First-principles data

K2Zn3H8 (space group P21/c), neutral Zn vacancy, Zn-rich by r2SCAN => defect formation enthalpy ΔHf 0.4 eV
Ti7In2Ga2B8 (space group Pmn21) by r2SCAN => compression modulus 162 GPa
RaHfN2 (space group I-42d) by DD-RSH-CAM with spin-orbit coupling => theoretical bandgap difference (lowest direct − fundamental, DD-RSH-CAM) 0.00 eV
Cu(HSO4)2 (space group P21/c), (011) surface plane by r²SCAN+U+rVV10 => surface energy per unit area 0.3 J/m²